RPBE//r2SCAN+rVV10 run on hydroxylated α-Al2O3(0001), with 5.1 terminal OH and 5.1 bridging OH per nm², reaction O-H* + WF6 → O-WF5* + HF (first ligand exchange), 1.37 nm² cell (remark: r2SCAN+rVV10 missed its lab check on barriers; a lower path may exist) finished: energy barrier relative to the adsorbed reactants = 0.73 eV, relative energy of the TS (separated reactants = 0) = 0.96 eV, reverse barrier height measured from the adsorbed product state = 1.29 eV, overall activation energy (maximum energy increase from any state to any later state, including desorption) = 0.96 eV
rev-vdW-DF2//r2SCAN+rVV10 run on (0001) face of β-Si3N4 carrying 6.0 Si–H and 6.0 NH per nm², etch step (*N)2(*NH)SiH + HF(g) + HF(g) → (*N)2(*NH)SiF + HF(g) + H2(g) (HF replacing H, with a second HF as the proton's relay), 1.50 nm² surface cell (remark: r2SCAN+rVV10 missed its lab check on barriers) finished: activation barrier relative to the adsorbed reactants = 1.58 eV, relative TS energy (separated reactants = 0) = 0.59 eV, activation energy of the reverse reaction starting from the adsorbed products = 2.50 eV
rev-vdW-DF2//r2SCAN+rVV10 run on low-cristobalite SiO2(101) carrying 4.9 single (Q³) SiOH groups per 100 Å², reaction O-InEt2* + H2O → O-InEt(OH)* + C2H6 (co-reactant's ligand exchange; following O-H* + InEt3 → O-InEt2* + C2H6; the grafted In is bonded to one O and one OH of the surface), 1.63 nm² supercell (remark: r2SCAN+rVV10 missed its lab check on barriers) finished: energy barrier relative to the adsorbed reactants = 1.03 eV, relative energy of the TS (separated reactants = 0) = 0.36 eV, reverse barrier height measured from the adsorbed product state = 0.99 eV
rev-vdW-DF2//r2SCAN+rVV10 run on chlorine-terminated Ge(001)-2×1 surface, reaction P(SiH3)3(g) + Cl* → P(SiH3)2* + SiH3Cl(g) (exchange with a surface group; the two bonds swap partners) at a surface Ge atom, 2.56 nm² surface cell (remark: not checked against measurements) finished: activation barrier relative to the adsorbed state = 0.67 eV, saddle-point energy relative to the separated reactants = 0.32 eV, reverse reaction barrier relative to the adsorbed product state = 0.63 eV
r2SCAN+rVV10 run on Si(100)(2×1)-Cl, one Cl atop each dimer atom, etch step (*Ge)2(*GeCl)SiCl + Cl(g) → (*Ge)(*GeCl)SiCl2 + *Ge• (Cl• breaking the Si-Ge back bond, from the Si side; Ge in place of three of the site's Si neighbours), 1.18 nm² surface cell (remark: this method missed its lab check on barriers; a structure isn't fully relaxed; its electronic state is in doubt; semilocal DFT tends to lower or remove radicals' barriers; the saddle covers only part of the step; the saddle may be that of another motion) finished: forward barrier measured from an intermediate = 0.36 eV
HSE06-D3(BJ)//r2SCAN+rVV10 run on otherwise clean InAs(110), reaction AsH2* → AsH* + H* (decomposition of an adsorbed fragment; the group's H moves to a surface As atom that is three or more bonds from its site) at two bonded surface atoms (In-AsH2 and As-H), 1.57 nm² cell (remark: r2SCAN+rVV10 missed its lab check on barriers; a higher saddle may lie on the way; the surface rearranged as it relaxed) finished: activation energy = 1.24 eV, Ea,rev = 0.35 eV
HSE06-D3(BJ)//r2SCAN+rVV10 with a ωB97M-V cluster correction run on (100) surface of Si0.5Ge0.5 in the 2×1 reconstruction with one F at each end of every dimer, etch step (*Ge)(*Si)(*SiF)GeF + HF(g) → (*Ge)(*Si)GeF2 + *SiHF (HF breaking the Ge-Si dimer bond), reacting Ge (pre-reaction bonds Ge–F 1.75, Ge–Si 2.40/2.47, Ge–Ge 2.44 Å), 2.47 Å bond broken, 1.22 nm² slab cell (remark: r2SCAN+rVV10 missed its lab check on barriers; one random arrangement of the alloy) finished: activation barrier relative to the adsorbed reactants = 1.79 eV, relative TS energy (separated reactants = 0) = 1.30 eV, Ea,rev = 2.12 eV
HSE06-D3(BJ)//r2SCAN+rVV10 run on ScF3(100), fivefold site, ligand transfer F* + Zn(CH3)2 → CH3* + ZnF(CH3), which hands CH3 to a top Sc atom (originally bonded to 5 F), 1.62 nm² surface cell (remark: r2SCAN+rVV10 missed its lab check on barriers; no saddle was found; the product has a lower form) finished: activation barrier relative to the adsorbed state = 3.18 eV, overall energy barrier, desorption included (largest energy rise from any state to any later state) = 3.18 eV
PBE0-D3(BJ) on r2SCAN+rVV10 geometries run on amorphous SiO_x network with stoichiometry x = 1.5 (represented by Si44O66), reaction Si-O + H2 → Si-H + H-O of one molecule with one Si-O bond, at the bond giving the lowest saddle point located (remark: barely checked against measurements; the glass is a bond-switching model; probably about 0.2 eV too low, to judge by coupled cluster on molecules) finished: activation barrier ΔE‡ referenced to the molecule's most stable precursor state at the bond = 1.94 eV
rev-vdW-DF2//r2SCAN+rVV10 run on GaN(0001) with a mixed termination of 75% Ga–NH2 and 25% Ga–NH3, etch step *Ga + *NH2 + HCl(g) → *Ga-Cl + NH3(g) (HCl turning NH2 into NH3), 1.05 nm² surface cell (remark: not checked against measurements; a higher saddle may lie on the way; the polar slab has an unscreened field; the saddle covers only a later part of the step; the saddle may be that of another motion) finished: activation energy referenced to the starting configuration of the path = 1.09 eV, transition-state energy vs. reactants at infinite separation = 0.30 eV
RPBE//r2SCAN+rVV10 run on hydroxylated wurtzite ZnO(0001), with 5.6 bridging OH per nm², reaction O-H* + InCl3 → O-InCl2* + HCl (first ligand exchange), 1.08 nm² cell (remark: r2SCAN+rVV10 missed its lab check on barriers; the polar slab has an unscreened field; the saddle may be that of another motion) finished: Ea, measured from an intermediate = 2.08 eV, relative energy of the TS (separated reactants = 0) = -0.10 eV, backward barrier from an intermediate = 0.99 eV, overall activation energy (maximum energy increase from any state to any later state, including desorption) = 2.08 eV
r2SCAN+rVV10 run on diamond(111), with one H on each top C atom, etch step (*C)3CH + HF(g) → (*C)2CHF + *CH (HF breaking the C-C back bond), 0.88 nm² cell (remark: this method missed its lab check on barriers) finished: activation barrier relative to the adsorbed reactants = 5.48 eV, relative TS energy (separated reactants = 0) = 5.35 eV, Ea,rev = 0.34 eV